LiSr3Zr4(AsO4)8 (space group P1) by r2SCANh → volume 15.1 Å³ per atom
Hf7IrO16 (space group P1) by r2SCAN (remark: the magnetic order is undecided) → magnetic moment 0.04 μB per atom
ordered Mg0.0625Hg0.4375Zn0.5S (space group P1), (13-4) surface by r2SCAN → surface energy 0.34 J/m²
CrSBr (space group Pmmn), (001) surface by r2SCAN+rVV10 → ionization energy 6.42 eV
NiV2O6 (space group P42/mnm), (100) surface by r2SCAN+U+rVV10 → ionization energy 7.82 eV
TiP2 (space group Pnma) by r2SCAN → computed band gap 0.00 eV
CaMg8Ni4 (space group I4/mmm), (211) surface, no spin by r2SCAN → surface energy 1.02 J/m²
ScGa2 (space group P6/mmm) by r2SCAN → formation energy -0.61 eV per atom